{"compound": "platinum monoboride (PtB)", "space_group": "I4/mmm", "method": "MS-B86bl", "density of states within about 0.4 eV of the Fermi level [states/eV per atom]": 0.104}
{"compound": "Zr-Co-Ni compound Zr4CoNi", "space_group": "I422", "method": "HSE06", "density of states within about 0.4 eV of the Fermi level [states/eV per atom]": 0.814}
{"compound": "Ba2Zn2GePb", "space_group": "Amm2", "method": "HISS", "density of states within about 0.4 eV of the Fermi level [states/eV per atom]": 0.228}
{"compound": "Co2InGe2 (cobalt indium germanide)", "space_group": "C2/m", "method": "r²SCAN", "density of states within about 0.4 eV of the Fermi level [states/eV per atom]": 0.441, "highest zone-centre vibration of the computed cell [cm⁻¹]": 321.0}
{"compound": "Ta8Zr3Nb", "space_group": "C2/m", "method": "r²SCAN", "density of states within about 0.4 eV of the Fermi level [states/eV per atom]": 1.309, "shear modulus (Hill average) [GPa]": 49.02, "Young's modulus (Hill average) [GPa]": 132.9, "highest zone-centre vibration of the computed cell [cm⁻¹]": 177.0, "energy of mixing from Ta2Nb and Ta2Zr in the I4/mmm structure [meV/atom]": 21.89, "Poisson's ratio (Hill average)": 0.356}
{"compound": "Ta-Mo-Nb-W compound TaMoNb4W6", "space_group": "I4/mmm", "method": "LDA (VWN)", "density of states within about 0.4 eV of the Fermi level [states/eV per atom]": 0.588}
{"compound": "W-Cu-Ir-Rh compound WCuIrRh", "space_group": "F222", "method": "PBEsol", "density of states within about 0.4 eV of the Fermi level [states/eV per atom]": 0.481}
{"compound": "CaNi2P2 (calcium nickel phosphide)", "space_group": "I4/mmm", "method": "r²SCAN", "density of states within about 0.4 eV of the Fermi level [states/eV per atom]": 0.486}
{"compound": "Ag2SO2", "space_group": "Fdd2", "method": "r²SCAN", "density of states within about 0.4 eV of the Fermi level [states/eV per atom]": 0.399}
{"compound": "V-Pd-Au compound V3PdAu", "space_group": "Fmm2", "method": "HISS", "density of states within about 0.4 eV of the Fermi level [states/eV per atom]": 0.508}
{"compound": "TiCo3", "space_group": "R-3m", "method": "PBEsol+SOC", "density of states within about 0.4 eV of the Fermi level [states/eV per atom]": 1.240, "largest spin moment on one atom [μB]": 1.038, "largest orbital moment on one atom, in size [μB]": 0.056}
{"compound": "AlGa2PSb2", "space_group": "Cm", "method": "LDA", "density of states within about 0.4 eV of the Fermi level [states/eV per atom]": 0.064}
{"compound": "BaSrPtI (barium strontium platinum iodide)", "space_group": "P21/m", "method": "HSE06", "density of states within about 0.4 eV of the Fermi level [states/eV per atom]": 0.361, "energy of mixing from Sr2PtI and Ba2PtI in the P21/m structure [meV/atom]": -22.14}
{"compound": "Pt3Se8", "space_group": "R-3", "method": "r2SCAN+D3(BJ)-ATM", "density of states within about 0.4 eV of the Fermi level [states/eV per atom]": 0.455}
{"compound": "Mo3ZrSe8 (molybdenum zirconium selenide)", "space_group": "P-3m1", "method": "r²SCAN", "density of states within about 0.4 eV of the Fermi level [states/eV per atom]": 0.551}
{"compound": "Y6ZnHg3In2", "space_group": "I4mm", "method": "r²SCAN", "density of states within about 0.4 eV of the Fermi level [states/eV per atom]": 0.695, "highest zone-centre vibration of the computed cell [cm⁻¹]": 172.0, "energy of mixing from Y3Zn2In and Y3Hg2In in the P4/mmm structure [meV/atom]": 5.444}